First-principles data

With PBEsol, we obtain for elpasolite Cs2LiLaCl6 a volume per atom of 29.6 Å³ per atom.

With RS-DDH, we obtain for Ga3BP3Sb in Amm2, #38 a computed electronic band gap of 1.43 eV.